Computed values

TM gives the (10-10) surface of YHg3 in P63/mmc (11.3 Å film) (remark: doubtful: it includes the strain energy of another functional's geometry) an E_surf of 1.06 J/m2.
N12 predicts that PdPt3Cu4 in Im-3m (remark: doubtful: it includes the strain energy of another functional's geometry) has a ΔH_mix relative to PdCu (Pm-3m) and PtCu (Pm-3m) of -6.624 meV atom⁻¹.
r²SCAN predicts that NbW intermetallic in P4/nmm, tetragonal has a N(E) within ~0.4 eV of EF of 0.661 states/eV per atom.
PBEsol gives the (100) surface of Pt5Cu in C2/m (5.8 Å film) a work function Φ of 5.82 eV.
PBEsol gives a neutral Ga vacancy (V_Ga) in europium gallium germanide EuGaGe in P6_3/mmc, hexagonal (36-atom cell) (remark: doubtful) a N(E) within ~0.4 eV of EF of 2.287 states/eV per atom.
PBEsol gives the lithium ruthenium fluoride LiRuF6 in P312, trigonal a highest spin moment of any atom of 2.059 Bohr magnetons.
HSE06 gives ruthenium monoboride (RuB) in P6_3/mmc, hexagonal (remark: doubtful: it includes the strain energy of another functional's geometry) an E_form of -0.41 eV per atom.
AM05 predicts that the (100) facet of strontium palladium silicide SrPd2Si2 in I4/mmm, tetragonal (8.5 Å film) has a work function Φ of 3.38 eV.